DFT results

| crystal | case | theory | remark | reactant Ead (negative for exothermic adsorption) [eV] | ΔE from infinitely separated reactants to infinitely separated products [eV] | overall reaction energy at the most favourable site found (isolated reactants → isolated products) [eV] | reaction energy ΔE from non-interacting reactants to adsorbed products, desorption not included [eV] | volatile by-product desorption energy [eV] |
|---|---|---|---|---|---|---|---|---|
| Si(100)-2×1 fully terminated by H–Si–Si–H dimers | reaction Si-H* + SiH3(NiPr2) → Si-NiPr2* + SiH4 (ligand's swap with surface hydrogen), 1.18 nm² surface cell | rev-vdW-DF2//r2SCAN+rVV10 | not checked against measurements | -0.49 | 0.32 | -0.35 | 0.10 | 0.22 |